Calculations on a C atom (in C2H6AlO; bonded to 3 H and O) of the adsorbed product of the step O-AlMe2* + N2O → O-AlMe(OMe)* + N2 (earlier: AlMe3 monomer binds at O-H and loses Me as CH4) on α-cristobalite SiO2(101) with 4.9 Q³ silanols/nm² (coverage = 0.61/nm2) with r2SCAN ΔSCF on r2SCAN+rVV10 geometries (remark: its lab check passed, but had no case like this; the product may have lower forms) yield a C 1s binding energy (referenced to the vacuum level of the adsorbate-free surface, calibrated to one measured line) of 291.87 eV.

Calculations on a Zn atom (neighbours O at 1.90, 2.01 and 2.03 Å; H at 1.57 Å; nearest metal Zn at 2.79 Å; 1.57 Å from the defect) at an O vacancy with one H 3.2 Å away (charge -1; as H on metal; the missing O was bonded to 1 In, 1 Ga and 2 Zn; the metals nearest to the vacant site are Ga at 1.5 Å, In at 1.9 Å, Zn at 2.2 Å, In at 3.0 Å and In at 3.6 Å) in amorphous InGaZnO_x (In/Ga/Zn molar ratio 2/1/2) with r²SCAN (remark: not checked against measurements; a learned potential made the glass; metals trap two of the electrons, and in HSE06 such forms are almost never as stable as charge +1; without the cell's charged background, about 0.2 eV higher per unit of positive charge; with the core hole its sign may differ) yield an initial-state contribution to the Zn 1s binding energy shift from the average over Zn atoms in the defect-free film of 0.62 eV and a ΔE_B(Zn 1s, initial state) with respect to the same site in the defect-free cell of 0.43 eV.

Calculations on a short-circuited Ni(001)/ZrO2(100)/Ni(001) capacitor with a tetragonal (P42/nmc) film (single-domain abrupt model, 8 cation planes, clamped to the polar phase's lattice, pseudocubic indices, fourfold axis in-plane along the polar phase's long axis, fcc Ni strained to the film) with r2SCAN+rVV10 (remark: the same calculation in HSE06 missed its lab check) yield an n-type Schottky barrier height Φ_Bn (mean of the two interfaces) of 0.99 eV and a mean VBO of the two electrode interfaces (E_F − E_V) of 3.65 eV.

Calculations on C on As's site next to a vacancy of As in zinc-blende GaAs (F-43m) (charge +1, spin 1/2, about Cs symmetry, nucleus: Ga with 1 C at 1.98 Å and 2 As at 2.46 Å, 4.74 Å from the atom with the most spin) with r2SCAN on HSE06 geometries (remark: this charge is never the stable one) yield a local spin population from Voronoi analysis of 0.031 electrons.

With r²SCAN, we obtain for Y2O3 (Ia-3) (cubic bixbyite, relaxed uniaxial tension in the [100] direction) (remark: past the first instability in r2SCAN) a minimum eigenvalue of the acoustic tensor at 20% tensile strain of 9.5 GPa.

Calculations on interstitial N in Ta2C (P-3m1) (under 1 bar of N2, if no compound forms) with PBEsol on rescaled r2SCAN geometries (remark: not checked against measurements; beyond the dilute limit, so only a formal value) yield a log10 of the nitrogen solubility (atoms per host atom) at 100 °C of 17.1, a log10 of the nitrogen solubility (atoms per host atom) at 400 °C of 7.2 and a log10 of the nitrogen solubility (atoms per host atom) at 800 °C of 2.7.

Calculations on interstitial Si in the subsurface of Al-terminated Al3Ti(110) (1.4 silicon atoms per nm², in the most stable of the sites lying 2.15 to 5 Å under the surface) with rev-vdW-DF2 (remark: metastable, as a structure with a displaced host atom lies over 1 eV lower) yield a ν_min(Si) (lowest of 3 modes, fixed host) of 329 1/cm, a second lowest of the three Si normal-mode frequencies in a rigid host of 341 1/cm and a vibrational wavenumber of Si in the frozen host (highest of its three modes) of 381 1/cm.

Calculations on an O atom (bonded to 4 In; 3.51 Å from the defect) at an O vacancy holding two H (charge +2; as one H on metal and a hydroxyl; the missing O was bonded to 4 In; nearest metals In at 2.0 Å, In at 2.3 Å, In at 2.4 Å, In at 2.9 Å and In at 4.0 Å) in amorphous In2O3 with r²SCAN (remark: such values missed their lab check; a learned potential made the glass) yield an electric quadrupole coupling constant C_Q of the O-17 nucleus of 2.24 MHz and an electric field gradient asymmetry parameter of 0.44.

With harmonic transition-state theory on optB88-vdW//rev-vdW-DF2, we obtain for Rh(chd)(ads) + O(ads) → Rh(cyclo[CH2CHCHCHCHCH])(ads) + OH(ads) on Rh(100) (chd: 1,3-cyclohexadiene) (remark: the same calculation in rev-vdW-DF2 missed its lab check on barriers; a lower path, on which other bonds change too, may exist) a log10 k_fwd (s⁻¹ per site, unit coverages) at 200 °C of 3.1, a log10 k_fwd (s⁻¹ per site, unit coverages) at 300 °C of 4.8 and a log10 k_fwd (s⁻¹ per site, unit coverages) at 400 °C of 6.0.

Calculations on a silicon vacancy close to the Si(001)/Al2O3 interface (4.6 Å into the Si from interface 2, the lower (001) face of Si against Al2O3, at a site bonded to 4 Si) with r²SCAN (remark: one site in one model; a nearby site is lower; a lower state of another sort isn't counted; the same calculation in HSE06 missed its lab check) yield a (0/-1) charge transition level above the Si VBM of 0.56 eV.

Calculations on SiH3CH3_ads → CH3_ads + SiH3_ads on the Ni/Si-terminated (111) face of NiSi (areal density of preadsorbed Si = 2.6 nm⁻²) (cell cross-section 1.16 nm^2) with optB88-vdW//rev-vdW-DF2 (remark: the same calculation in rev-vdW-DF2 missed its lab check on clean surfaces' barriers) yield a forward barrier E_a,fwd, referenced to the adsorbed reactant of 1.56 eV, a reverse reaction barrier with respect to separately adsorbed products of 2.30 eV and a transition-state energy referenced to the vapor-phase reactant of 1.17 eV.

With PBE0-D3(BJ)//ωB97X-D3(BJ), we obtain for the gas-phase protolysis Al(CH3)(OH)Cl + H2O → Al(OH)2Cl + CH4 (remark: the same calculation in ωB97M-V missed its lab check on activation energies) a singlet TS enthalpy relative to isolated reactants (T = 298 K) of -14.7 kJ mol⁻¹.

Calculations on Sr replacing Ti in tetragonal PbTiO3 (at the chemical-potential limit giving the lowest formation energy, Δμ(Sr) = -5.91 eV, Δμ(Ti) = -8.05 eV (elemental references)) with r2SCAN with HSE06 band edges (remark: not converged with the cell's size; not checked against measurements) yield an E_f(q = -2, E_F = E_VBM) of 4.43 eV and a formation energy for E_F in the middle of the band gap of 1.38 eV.

With r2SCAN ΔSCF, we obtain for a Ga atom (neighbours O at 1.85, 1.87, 1.99 and 2.26 Å; H at 1.57 Å; nearest metal Ga at 3.12 Å; 1.57 Å from the defect) at an O vacancy holding one H (charge -1; as H on metal; the missing O was bonded to 1 In, 2 Ga and 1 Zn; nearest metals Ga at 1.8 Å, Ga at 2.2 Å, In at 2.5 Å, Ga at 3.0 Å and Zn at 3.2 Å) in amorphous InGaZnO_x (In/Ga/Zn molar ratio 3/2/1) (remark: not checked against measurements; a learned potential made the glass; it may ionize in a larger cell; metals trap two of the electrons, and in HSE06 such forms are almost never as stable as charge +1; includes a lasting rearrangement of the glass; without the cell's charged background, about 0.2 eV higher per unit of positive charge) a Ga 2p XPS binding energy shift vs. the mean over Ga atoms in the defect-free film of -0.06 eV.

Calculations on a complex of F replacing O and the Ga vacancy in beta-Ga2O3 (C2/m) (CN(Ga site) = 4 O at 1.84 Å on average, CN(O site) = 3 Ga at 1.91 Å on average, total moment 1 μ_B in the -1 charge state and 0 μ_B in the -2 charge state, using the metastable structure of the -2 charge state) with HISS (remark: the host also self-traps holes; such values missed their lab check) yield a PL band width W(0 K) for hole capture by the -2 state of 0.60 eV.

Calculations on one impact of a neutral 25 eV Ar atom on fluorinated (-111) surface of monoclinic HfO2 with 18.3 fluorine atoms per square nanometer (incident at 30° from the normal, on a line that passes 1.72 Å from F 1.0 Å above the top and 1.09 Å from Hf 0.5 Å below the top, slab at 0 K, depths below the host's highest atom, negative above it) with r2SCAN molecular dynamics (remark: one trajectory, not a mean) yield a slab KE at t = 1.2 fs of 0.00 eV, a slab KE at t = 7.1 fs of 0.00 eV, a slab KE at t = 13 fs of 0.02 eV, a slab KE at t = 19 fs of 0.31 eV, a slab KE at t = 25.1 fs of 1.33 eV and a slab KE at t = 31.5 fs of 1.65 eV.

Calculations on the reaction Ru(dmbd)(CO)3* + O* → Ru(CO)3* + CH3C(CH2)C(CH3)CH2O* on Ru(10-15) precovered with 5.9 O per nm² (1.69 nm² cell, dmbd: 2,3-dimethylbutadiene) with RPBE//rev-vdW-DF2 (remark: the layer rearranges into a higher form than its reference, and a lower one may exist; the search may have missed a lower arrangement of the layer; the clean surface was searched harder than the layer; only an estimate, as no saddle converged; it binds differently on the clean surface; the clean surface's cell may differ in width) yield an E_TS(covered) − E_TS(clean), both relative to the gas phase of 1.94 eV.

Calculations on the etch step (*Ge)GeCl3 + H(g) → *Ge• + GeHCl3(g) (H• breaking the last Ge-Ge back bond; once the site has reacted with 2 Cl2) on (2×1)-reconstructed Si0.5Ge0.5(100) surface with each dimer atom terminated by one chlorine atom (at a site with one Ge that starts bonded to Cl at 2.17, Cl at 2.17, Cl at 2.19 and Ge at 2.57 Å, whose 2.57 Å bond breaks, 1.22 nm² cell) with HSE06-D3(BJ)//r2SCAN+rVV10 (remark: not checked against measurements; includes the strain of a crowded layer; may include the relief of strain in an etched pit; one random arrangement of the alloy) yield a reaction energy from separated reactants to separated products of -2.72 eV, a ΔE (separated reactants → adsorbed products) of -3.15 eV and a desorption energy E_des of the volatile product of 0.42 eV.

With ωB97M-V//ωB97X-D3(BJ), we obtain for the gas-phase dissociation Cr(CO)4(PMe3)⁻ → Cr(CO)4⁻ + PMe3 (remark: not checked against measurements) a reaction energy for dissociation at 0 K of 1.65 eV.

With optB88-vdW on rev-vdW-DF2 geometries, we obtain for an ordered monolayer of the thiol C4H10S (R-SH → RS* + H*, R = butyl, H* on a surface anion) on bare tetragonal SrTiO3(001), TiO2-ended (4.95 molecules/nm², 3 per cell) (remark: not checked against measurements; protons moved, so the layer isn't quite the equation's product) an energy of reaction per attached molecule starting from the unfunctionalised substrate and the gas (negative if downhill) of -1.52 eV.

With transition-state theory on PBEsol, we obtain for an Os adatom on Pd(111) (remark: the same calculation in r2SCAN+rVV10 missed its lab check on barriers; functionals disagree on its spin; only a scale, as the barrier is under 3 kT) a per-path rate constant for hopping in the lowest-barrier direction at 100 °C of 1.4e+11 s⁻¹, a per-path rate constant for hopping in the lowest-barrier direction at 250 °C of 3.2e+11 s⁻¹ and a per-path rate constant for hopping in the lowest-barrier direction at 400 °C of 5e+11 s⁻¹.

With ωB97X-D3(BJ), we obtain for the transition state of the gas-phase abstraction Cu(iPr-amd) + O → Cu(CH3CH(CH2)NC(CH3)NCH(CH3)CH3) + OH (triplet path; iPr-amd: N,N'-diisopropylacetamidinate) a breaking C–H bond length of 1.30 Å, a MBO of the breaking C–H bond of 0.58, a length of the forming O–H bond of 1.22 Å and a Mayer bond order of the developing oxygen–hydrogen bond of 0.44.

With rev-vdW-DF2, we obtain for an ordered monolayer of the carboxylic acid C8H8O2 (R-COOH → RCOO* + H*, R = benzyl, H* on a surface anion) on bare (0001)-oriented α-Al2O3 substrate (5.11 molecules/nm², 2 per cell) (remark: this kind of calculation missed its lab check; includes a rearrangement of the surface) a SAM thickness (uncoated surface's top atom to molecules' top atom, H atoms excluded) of 7.8 Å.

With r2SCAN on HSE06 geometries, we obtain for a complex of Hf replacing Al and Si replacing Al in wurtzite AlN (charge +1, spin 1/2, about C1 symmetry, nucleus: Al with 4 N at 1.87 to 1.90 Å, 3.03 Å from the atom with the most spin) (remark: sensitive to the k-mesh) a quadrupole coupling constant C_Q(²⁷Al) of -3.58 MHz and a local spin population from Voronoi analysis of 0.015 electrons.